tetragonal Cu2 Ga2 S3 Se1 (space group I4/mmm, No. 139) by PBEsol (remark: doubtful: the cell and its end members may not have kept one structure) => energy of mixing from CuGaSe2 and CuGaS2 in the P4/mmm structure 23.05 meV/atom